[HSE12] Ba4Ag3Cu [Pmm2], neutral Ag-on-Cu antisite, 32-atom cell: D(E) averaged from about 0.4 eV below to about 0.4 eV above E_F = 0.586 states/eV per atom
[DFT-LDA] (11-20) hexagonal Mn₄GaC₂As surface [P-6m2], slab thickness = 5.8 Å (remark: doubtful: it includes the strain energy of another functional's geometry): E_surf = 2.32 J/m^2
[DFT (r2SCAN)] trigonal La₃Bi₂S [P-3m1], Se atom occupying a S lattice site, sublattice concentration 1/4: energy of substitution = 0.18 eV
[DFT (r2SCAN)] tetragonal Sc₂BiO₂ [I4/mmm]: cell parameter a = 3.658 Å, cell parameter along the c axis = 12.79 Å
[r2SCAN+rVV10] trigonal WTiC₂ [P31m], Mn atom occupying a Ti lattice site (3-fold site), sublattice concentration 1/9: energy of substitution = 1.47 eV
[PET-OMat-S (machine-learned potential)] LaY5PSb5 [Cm]: bulk elastic modulus = 59 GPa
[DFT-LDA] tetragonal Sc₂AgAl₂ [P4/mbm], neutral Al self-interstitial, 30-atom supercell, referenced to the pure elements (remark: doubtful: it includes the strain energy of another functional's geometry): E_form = -0.76 eV
[DFT (r2SCAN)] cubic BaSrCaRuO₆ [F-43m] (remark: not the ground state): bulk elastic modulus = 125 GPa
[PET-MAD-S 1.6 (machine-learned potential)] orthorhombic Ti₄BN₂ [Cmcm], neutral N monovacancy, 42-atom supercell, referenced to the pure elements: E_form = 4.56 eV
[PET-OMat-S (machine-learned potential)] orthorhombic Ba₃In₂Ge₂ [Immm]: formation enthalpy = -0.50 eV atom⁻¹
[rev-vdW-DF2] (100) orthorhombic Sc₂S₂Se surface [Immm], slab thickness = 3.7 Å: EA = 4.41 eV
[DFT (r2SCAN)] Zr3Ti2TaN6 [C2/m]: formation enthalpy = -1.77 eV atom⁻¹